At the DFT (PBEsol) level, hexagonal Bi5 Hf1 La3 (space group P6_3/mcm, no. 193) (after r2SCAN structural relaxation) (remark: without dispersion, so weakly bound layers or chains may lie too far apart) shows a product ρλ of resistivity and mean free path (constant mean free path, along a) of 80.8 ×10⁻¹⁶ Ω m², a product ρλ of resistivity and mean free path (constant mean free path, along c) of 20.4 ×10⁻¹⁶ Ω m² and a product ρλ of resistivity and mean free path (constant mean free path, from the conductivity's mean over directions) of 40.7 ×10⁻¹⁶ Ω m².
At the ωB97X-D3(BJ) level, the silylation channel of the gas-phase ZnCl2 + SiH4 reaction leading to Zn(SiH3)Cl + HCl shows an activation entropy at 298 K and 1 bar (from separated reactants, singlet path) of -106.2 J/(mol K) and a zero-point contribution to the activation enthalpy (from separated reactants, singlet path) of -5.9 kJ/mol.
According to RPBE on rescaled rev-vdW-DF2 geometries, substitutional Br at the Co site 1.9 Å below the Co/Si-terminated CoSi2(110) surface (remark: the same calculation in rev-vdW-DF2 missed its lab check on pure metals; metastable, as the impurity lies over 1 eV lower away from the site) has a substitution energy (Br taken from gaseous HBr minus ½ H2, Co returned to ferromagnetic solid Co) of 4.15 eV and a segregation energy (from the like site 3.8 Å deep, negative if this site is favored) of -0.41 eV.
At the DFT (r2SCAN) level, a H_i-V_Zn pair in monoclinic Ga1 In1 O4 Zn1 (space group P2/m, no. 10) (Ga and Zn ordered in rows, charge -1, Cs symmetry, local vibrational mode: the 3rd highest of 3, a bend or wag of H across its bond to O) shows an isotope shift of the harmonic wavenumber (¹⁸O in place of ¹⁶O at an O 0.98 Å from the defect's H) of -3.9 cm-1.
According to ωB97M-V/SMD//B3LYP-D4, HF/H3PO4-induced Si–O scission in SiF3-OSiH3 (a cluster mimicking SiO2) in aqueous medium (associative mechanism, 3 additional explicit waters, preformed etchant complex at 1 mol/L) (remark: this method missed its lab check) has a gas-phase electronic part of the Gibbs energy barrier at 25 °C of -33.5 kJ/mol, a continuum solvation part of the Gibbs energy barrier at 25 °C of 22.3 kJ/mol, a zero-point part of the Gibbs energy barrier at 25 °C of -4.2 kJ/mol, a thermal enthalpy part of the Gibbs energy barrier at 25 °C of 1.4 kJ/mol and an entropic (-TΔS) part of the Gibbs energy barrier at 25 °C of 51.3 kJ/mol.
At the ωB97X-D3(BJ) level, gaseous TiF2(NMe2) (name: (dimethylamido)difluorotitanium) shows a Ti-F distance (center to ligand) of 1.798 Å, a Ti-N distance of 1.873 Å, a F-Ti-F angle of 126 degrees and a F-Ti-N angle of 117 degrees.
According to rev-vdW-DF2//r²SCAN+rVV10, the reaction Ru(EtCp)2 → Ru(EtCp)* + EtCp* (Ru(EtCp)2 = bis(ethylcyclopentadienyl)ruthenium) on bare amorphous Al2O3 surface (1.11 nm² of surface per supercell) (remark: not checked against measurements; one patch of a glass that a learned potential made) has a reaction energy (from the separated reactants to the adsorbed products) of 0.28 eV.
According to r²SCAN on HSE06 geometries, C_i in monoclinic HfO2 (space group P2_1/c, no. 14) (charge +1, spin 1/2, about C1 symmetry, nucleus: Hf with 7 O at 2.07 to 2.22 Å and 1 C at 2.39 Å, 2.39 Å from the atom with the most spin) (remark: the isotropic part lacks core polarization) has an isotropic ¹⁷⁷Hf hyperfine coupling a of -26.0 MHz and an axial ¹⁷⁷Hf hyperfine coupling b (A∥ = a + 2b) of 3.64 MHz.
At the r²SCAN+rVV10 level, an O atom (in H2O, which has no bond to the surface; bonded to 2 H) of reacted H2O2 (split into H2O (with no bond to the surface) and O (on Si)) on Si(111), with one CH3 on each top Si atom (coverage 0.87 per nm²) (remark: other products may be lower) shows a bond length O-H of 0.96 Å and a height above the adsorbate-free surface's top heavy atom of 2.7 Å.
According to HSE06-D3//r²SCAN+rVV10, Zr(NMe2)4 adsorbed on fluorinated wurtzite ZnO(10-10), with 11.9 F per nm² (undissociated, 0.50 molecules/nm²) (remark: not checked against measurements; the surface is metastable, as it has a lower form; a bond of the surface opens) has an adsorption energy (negative if bound) of -2.79 eV.
According to harmonic transition-state theory on optB88-vdW//rev-vdW-DF2, the reaction CH2CH* → CH2* + CH* on Mo(321) (remark: the same calculation in rev-vdW-DF2 missed its lab check on barriers; the barrier may be too low, as DFT didn't follow the whole path) has a log10 of the forward rate constant in s⁻¹ (200 °C) of 5.7, a log10 of the forward rate constant in s⁻¹ (300 °C) of 7.1, a log10 of the forward rate constant in s⁻¹ (400 °C) of 8.1 and a log10 of the backward rate constant in s⁻¹ (300 °C, per site at unit coverages) of 4.4.
At the rev-vdW-DF2 level, the fragmentation of adsorbed Ta(CO)4 into Ta(CO)3 and CO adspecies on Si-terminated TaSi2(10-12) (remark: the barrier may be too low, as DFT didn't follow the whole path) shows a Ta-C distance in the transition state (breaking bond) of 3.47 Å, a magnitude of the transition state's imaginary frequency (rigid slab) of 33 cm-1, a net Bader charge on the adsorbate in the transition state of -0.28 e and a zero-point correction to the forward barrier of 0.00 eV.
At the HSE06 + transition-state theory with a kT/h prefactor level, a Si dangling bond backed by two Si and one Ge near the interface of the HfO2/SiO2 stack on Si0.75Ge0.25(001) strained to Si (0.4 Å into the Si0.75Ge0.25 from interface 1, the upper (001) face of Si0.75Ge0.25 against SiO2, total charge 0, reaction: Si-H → H in one of that atom's back bonds) (remark: one path at one site in one model; this method missed its lab check) shows a log10 of the zero-point-corrected forward rate per second (at 125 °C) of -8.0, a log10 of the zero-point-corrected forward rate per second (at 400 °C) of 0.8, a log10 of the zero-point-corrected reverse rate per second (at 125 °C) of 9.5 and a log10 of the zero-point-corrected reverse rate per second (at 400 °C) of 11.1.
According to HSE06 on r²SCAN+rVV10 geometries, polar orthorhombic (Pca21) Hf0.5Zr0.5O2 (stress-free, one quasi-random Hf16Zr16O64 cell) has a theoretical band gap of 5.7 eV.
According to RPBE//r²SCAN+rVV10, the removal of one surface atom as RuO3(g) on ruthenium (10-10) surface, bare before adsorption, with 4.4 × 10¹⁴ O atoms/cm² adsorbed (periodic surface cell, 0.92 nm² in area) (remark: not checked against measurements; an upper bound; r2SCAN+rVV10's magnetism here may be an artefact) has a removal energy (at the easiest site found, with any ligands taken from the surface) of 6.68 eV.
At the ωB97M-V without VV10//ωB97X-D3(BJ) level, gaseous AlMe2(NEtMe) (name: (ethylmethylamido)dimethylaluminium) (remark: not checked against measurements) shows a mean static electronic polarizability of 14.8 Å³.